r²SCAN run on KNaLaTaO₅ [P4/nmm, no. 129] finished: formation energy relative to the convex hull = 0.0 meV per atom, crystal binding energy relative to isolated atoms = 6.11 eV atom⁻¹, crystallographic density D_x = 5.51 g/cm^3, formation enthalpy with spin-orbit coupling = -2.995 eV atom⁻¹